DFT results

Fe5Si(10-10) slab (P-3m1), film 6.8 angstroms in thickness by r²SCAN (remark: doubtful: it includes the strain energy of another functional's geometry) -> E_surf 2.5 J m-2
Ca2AuN(110) slab (Cmcm), film 6.8 angstroms in thickness by PBEsol -> E_surf 1.1 J m-2
Pd6Ag5Bi(010) slab (Cmmm), film 12.5 angstroms in thickness by PET-OMat-S (machine-learned potential) -> E_surf 1.1 J m-2
ZnGeN2(11-20) slab (R3m), film 6.4 angstroms in thickness by LDA (remark: doubtful: it includes the strain energy of another functional's geometry) -> E_surf 1.5 J m-2
HfNiSi(10-11) slab (R-3m), film 10.5 angstroms in thickness by r2SCAN+rVV10 -> E_surf 2.3 J m-2
MgCo4Ga3(11-20) slab (R-3m), film 8.1 angstroms in thickness by HISS (remark: doubtful: it includes the strain energy of another functional's geometry) -> E_surf 2.2 J m-2
thortveitite-type Sc2Ge2O7(110) slab, film 5.1 angstroms in thickness by r²SCAN -> E_surf 1.1 J m-2
beta-NaN3(10-10) slab, film 8.4 angstroms in thickness by LAK (remark: doubtful: it includes the strain energy of another functional's geometry) -> E_surf 0.5 J m-2